Simulation summary

RPA@r2SCAN run on GaZn2LiO4 (I-42m) (remark: doubtful: it includes the strain energy of another functional's geometry) finished: formation energy = -1.99 eV/atom
rev-vdW-DF2 run on Ti3VTe8 (R-3m) finished: formation energy = -0.59 eV/atom
vdW-DF-C09 run on KRbS5 (Cm) finished: formation energy = -0.87 eV/atom
SCAN+rVV10 run on MgBAsO5 (P3_121) (remark: doubtful: it includes the strain energy of another functional's geometry) finished: formation energy = -2.19 eV/atom
RPA@PBEsol run on Ru4VGe3 (I4/mmm) (remark: doubtful: it includes the strain energy of another functional's geometry) finished: formation energy = -0.32 eV/atom
r²SCAN run on Ti5P6 (Cmmm) finished: formation energy = -0.90 eV/atom
HSE06+D3(BJ) run on C6Al2Cl10N2S4 (P-1) (remark: doubtful: it includes the strain energy of another functional's geometry) finished: formation energy = -0.59 eV/atom
PBEsol run on Ga2Lu6N (Fm-3m) finished: formation energy = -0.65 eV/atom
SCAN run on Fe2AsI (R3m) (remark: doubtful: it includes the strain energy of another functional's geometry) finished: formation energy = 0.13 eV/atom
PET-OMat-S (machine-learned potential) run on CrTi8 (I4/mmm) finished: formation energy = 0.07 eV/atom
rMS-RPBEl run on ZrSn3O (Pm-3m) finished: formation energy = -0.33 eV/atom
PBEsol run on BiSc3Te5Se (P2_1/m) finished: formation energy = -0.97 eV/atom
PBEsol run on ZrHfCu (P4/mmm) finished: formation energy = -0.15 eV/atom
PBEsol run on MgGe2O5 (Cmcm) finished: formation energy = -2.01 eV/atom
HSE06 run on SnCd4Te5 (R-3m) (remark: doubtful: it includes the strain energy of another functional's geometry) finished: formation energy = -0.38 eV/atom
revTPSS run on MnHfC (P-62m) (remark: doubtful: it includes the strain energy of another functional's geometry) finished: formation energy = -0.51 eV/atom
PBEsol run on BiCrO3 (Pm-3m) (remark: not the ground state) finished: formation energy = -1.48 eV/atom
LDA run on InGeSb (P6_3mc) (remark: doubtful: it includes the strain energy of another functional's geometry) finished: formation energy = 0.07 eV/atom
r²SCAN run on Ir3Cr2 (I4/mmm) finished: formation energy = -0.05 eV/atom
r²SCAN run on TaAgLi2SeS3 (P1) (remark: doubtful: it includes the strain energy of another functional's geometry) finished: formation energy = -0.85 eV/atom
r²SCAN run on VNb3C3 (R3m) finished: formation energy = -0.65 eV/atom
PET-OMat-S (machine-learned potential) run on PtNi5Ir4 (Amm2) finished: formation energy = 0.03 eV/atom
optB88-vdW run on Mo2Re2S7Se (P3m1) (remark: doubtful: it includes the strain energy of another functional's geometry) finished: formation energy = -0.74 eV/atom
optB88-vdW run on MgLa2Te4 (R-3m) finished: formation energy = -1.32 eV/atom